Within r²SCAN molecular dynamics, a recoiling In atom in ordered In0.5Ga0.5As (CuAu-ordered zinc blende structure, bonded to 4 As, 144-atom cell at 0 K, kicked along [-0.52 -0.3 1], 24° from pointing at a bonded neighbour, on a line that passes 1.1 Å from the As atom 2.4 Å ahead, one trajectory after a recoil of 17.2 eV) is found to have a kinetic energy of the struck atom (at 73.37 fs) of 3.36 eV, a kinetic energy of the struck atom (at 115.82 fs) of 0.77 eV, a kinetic energy of the struck atom (at 167.99 fs) of 0.48 eV, a kinetic energy of the struck atom (at 250.49 fs) of 0.31 eV, a kinetic energy of the struck atom (at 377.99 fs) of 0.77 eV and a kinetic energy of the struck atom (at 557.99 fs) of 0.95 eV.

A recoiling Se atom in tungsten(IV) selenide (WSe2) (2H polytype, bonded to 3 W, 150-atom cell at 0 K, at r2SCAN+rVV10's lattice, kicked along [-1 0.04 0.96 0.42], 4° from pointing at a bonded neighbour, on a line that passes 0.2 Å from the W atom 2.5 Å ahead, one trajectory after a recoil of 35.7 eV) was studied in r²SCAN molecular dynamics, where its kinetic energy of the struck atom (at 694.97 fs) equals 0.24 eV and its kinetic energy of the struck atom (at 1040.55 fs) equals 0.39 eV.